Calculated properties

With RPBE, we obtain for diffusion of the pair of substitutional Cl and a vacancy on Si sites along the coincidence interface of Si-terminated CoSi2(111) with β-Si3N4(0001) (4:1 surface unit cells, twist angle 0°, in-plane strain in Si3N4 of -1.2% and -1.2%) (remark: the same calculation in r2SCAN missed its lab check; an idealized interface; depends on the coverage, as the cell is narrow) a migration barrier Em, [-101] direction of 2.33 eV, a migration barrier Em, [1-21] direction of 2.33 eV, an excess migration barrier over bulk for the easiest direction of 0.72 eV and a migration barrier in the easiest direction minus the bulk's, plus the segregation energy of -0.74 eV.

With PBEsol on r2SCAN geometries, we obtain for vacancy-assisted tin migration in HfB2 [No. 191] (Hf-site substitutional–vacancy pair, vacancy also on the Hf site) (remark: not checked against measurements; an upper bound; activation energies built on it missed their lab check) a migration barrier within the (001) plane of 5.80 eV, an upper bound on the 3D migration barrier of 9.38 eV and a peak energy of the highest impurity–vacancy exchange step, measured from the most strongly bound impurity–vacancy pair of 0.82 eV.

Calculations on vacancy-assisted antimony migration in HfC [No. 225] (Hf-site substitutional–vacancy pair, vacancy also on the Hf site) with PBEsol on r2SCAN geometries (remark: not checked against measurements; a lower path may be missing; activation energies built on it missed their lab check) yield a migration barrier in all three dimensions of 5.91 eV and a peak energy of the highest impurity–vacancy exchange step, measured from the most strongly bound impurity–vacancy pair of 3.16 eV.

With RPBE on r2SCAN geometries, we obtain for vacancy-assisted zinc migration in W2C [No. 162] (W-site substitutional–vacancy pair, vacancy also on the W site) (remark: not checked against measurements; activation energies built on it missed their lab check) an activation energy for migration in the [001] direction of 2.87 eV, an upper bound on the 3D migration barrier of 3.27 eV and a peak energy of the highest impurity–vacancy exchange step, measured from the most strongly bound impurity–vacancy pair of 2.43 eV.